{"formula": "K3Bi2O2F5", "sg": "P4/nmm, #129", "xc": "r2SCAN meta-GGA", "electronic contribution to the dielectric constant from r2SCAN": 2.98}
{"formula": "ZrPtSn", "sg": "F-43m", "xc": "DFT (PBE)", "E_f [eV/atom]": -1.02}
{"formula": "yttrium cobalt hydride YCoH4", "sg": "Cmcm, #63", "xc": "DFT (PBEsol)", "crystal density [g/cm3]": 5.35, "Fermi-level density of states [per eV per atom]": 0.17}
{"formula": "half-Heusler MgNiSb", "sg": "F-43m, #216", "xc": "r2SCAN meta-GGA", "volume [Å^3/atom]": 18.3}
{"formula": "ScPtSi", "sg": "P-62m", "xc": "r2SCAN meta-GGA", "crystal density [g/cm3]": 8.94, "atomization energy per atom [eV/atom]": 5.95, "Fermi-level density of states [per eV per atom]": 0.281}
{"formula": "magnesium molybdenum sulfide MgMo3S4", "sg": "P-1, #2", "xc": "HSE06 hybrid DFT", "calculated minimum direct energy gap [eV]": 2.01}
{"formula": "antimony sulfochloride (SbSCl)", "sg": "Pmc21, #26", "xc": "r2SCAN+D4", "net magnetic moment μ [μB per atom]": 0.00}
{"formula": "La2Mn2Si2C", "sg": "C2/m", "xc": "DFT (PBE)", "crystal density [g/cm3]": 5.94, "energy above the lowest-energy combination of other phases [meV/atom]": -42, "atomization energy per atom [eV/atom]": 5.26, "Fermi-level density of states [per eV per atom]": 0.76}
{"formula": "BaBeSi2Te6", "sg": "P1, #1", "xc": "r2SCAN+rVV10", "crystal density [g/cm3]": 5.11, "energy above the lowest-energy combination of other phases [meV/atom]": 30, "atomization energy per atom [eV/atom]": 3.63}
{"formula": "YPt2Ga2", "sg": "P4/nmm", "xc": "r2SCAN meta-GGA", "net magnetic moment μ [μB per atom]": 0.00}
{"formula": "lithium titanium chloride Li4Ti3Cl8", "sg": "R3m, #160", "xc": "r2SCAN meta-GGA", "volume [Å^3/atom]": 17.8}
{"formula": "CeZn6Al3", "sg": "Cmmm", "xc": "r2SCAN meta-GGA", "E_f [eV/atom]": -0.20}
{"formula": "Ta5Zn18 intermetallic", "sg": "P4/mmm, #123", "case": "NSP calculation", "xc": "r2SCAN meta-GGA", "volume [Å^3/atom]": 14.8}
{"formula": "K2TeSe", "sg": "P3m1", "xc": "HSE06 hybrid DFT", "calculated bandgap energy [eV]": 1.05}
{"formula": "zirconium manganese silicide Zr3Mn2Si3", "sg": "Cmcm, #63", "xc": "r2SCAN meta-GGA", "volume [Å^3/atom]": 16.7}
{"formula": "BiTe2Br4", "sg": "P-1, #2", "xc": "r2SCAN+D4", "net magnetic moment μ [μB per atom]": 0.00}